{"compound": "Co", "space_group": "Fm-3m, cubic", "system": "(5 -1 1) surface plane, unreconstructed, vicinal to (100)", "method": "LDA on rescaled PBEsol geometries", "remark": "not checked against measurements", "specific surface energy [J m⁻²]": 3.3}
{"compound": "isolated slab with 6 metal-atom layers built from bulk antipolar Pbca Hf0.5Zr0.5O2 in the (001) orientation", "system": "indexed on a 10.0 × 5.2 × 5.1 Å cell, Hf and Zr in alternate planes, at -3% biaxial strain, bare", "method": "LDA on r2SCAN+rVV10 geometries", "remark": "not checked against measurements; it may have no barrier to the lower form; only metastable", "specific surface energy (mean of both faces, relative to the equally strained crystal) [J m⁻²]": 2.0, "ΔE vs. unstrained bulk m-phase (P21/c) [meV per cation]": 594.9, "absolute vacuum-level difference between the two surfaces [eV]": 0.00}
{"compound": "a free-standing (01-12) film of 8 cation layers cut from α (corundum, R-3c) Al2O3", "system": "indexed on a 4.8 × 4.8 × 13.0 Å cell, with 1 × (3 O replaced by 2 N) on each face per 24 Å² cell", "method": "r2SCAN+rVV10", "remark": "not checked against measurements", "specific surface energy (mean of both faces, relative to the crystal and free NH3 and H2O at 0 K) [J m⁻²]": 6.6, "energy above bulk α (corundum, R-3c) plus free NH3 and H2O at 0 K [meV per cation]": 1249.0, "formation energy from the clean slab per 2 N substituted for 3 O (NH3 consumed, H2O released, negative if exothermic) [eV]": 6.673, "absolute vacuum-level difference between the two surfaces [eV]": 0.00, "ionization energy shift with respect to the bare film (referenced to the bulk band edge, average of both faces) [eV]": 0.17}
{"compound": "a free-standing (111) film of 5 cation layers cut from monoclinic (P21/c) ZrO2", "system": "with 3 HCl taken up on each face per 49 Å² cell", "method": "r2SCAN on r2SCAN+rVV10 geometries", "remark": "not checked against measurements", "specific surface energy (mean of both faces, relative to the crystal and free HCl at 0 K) [J m⁻²]": 0.0, "relative energy (references: bulk monoclinic P21/c and free HCl, 0 K) [meV per cation]": -4.2}
{"compound": "Ni (335) surface", "space_group": "Fm-3m, cubic", "system": "unreconstructed, vicinal to (111)", "method": "r2SCAN+rVV10 on rescaled PBEsol geometries", "remark": "not checked against measurements", "specific surface energy [J m⁻²]": 2.7, "lab value": "Ni (Fm-3m): mean surface energy = 2.28 J/m² (crystal-vapor)"}
{"compound": "isolated slab with 6 metal-atom layers built from bulk antipolar Pbca HfO2 in the (001) orientation", "system": "indexed on a 10.0 × 5.2 × 5.0 Å cell, bare", "method": "PBEsol on r2SCAN+rVV10 geometries", "remark": "not checked against measurements; it may have no barrier to the lower form; only metastable", "specific surface energy (mean of both faces) [J m⁻²]": 1.8, "total energy relative to the bulk m-phase (P21/c) [meV per cation]": 521.2, "absolute vacuum-level difference between the two surfaces [eV]": 0.00}
{"compound": "a free-standing (0001) film of 4 cation layers cut from hexagonal (P-3m1) La2O3", "system": "indexed on a 3.9 × 3.9 × 6.1 Å cell, at -2% biaxial strain, bare", "method": "one-shot HSE06 on r2SCAN+rVV10 orbitals and geometries", "remark": "not checked against measurements", "specific surface energy (mean of both faces, relative to the equally strained crystal) [J m⁻²]": 0.6, "energy relative to the bulk hexagonal (P-3m1) phase without strain [meV per cation]": 267.4, "energy of the equally strained crystal that it was cut from relative to the bulk hexagonal (P-3m1) phase without strain [meV per cation]": 17.2}
{"compound": "Ti", "space_group": "P63/mmc, hexagonal", "system": "(1 1 -2 11) surface plane, unreconstructed, vicinal to (0001)", "method": "LDA on rescaled PBEsol geometries", "remark": "not checked against measurements", "specific surface energy [J m⁻²]": 2.4}
{"compound": "self-standing CeO2(111) film of 5 cationic layers derived from the bulk Fm-3m fluorite structure", "system": "with 5 HF taken up on each face per 51 Å² cell", "method": "one-shot HSE06 on r2SCAN+rVV10 orbitals and geometries", "remark": "not checked against measurements", "specific surface energy (mean of both faces, relative to the crystal and free HF at 0 K) [J m⁻²]": -0.9, "film energy relative to the bulk cubic (fluorite, Fm-3m) phase and free HF molecules at 0 K [meV per cation]": -297.4, "binding energy per adsorbed HF relative to the pristine film (negative for favorable binding) [eV]": -1.106}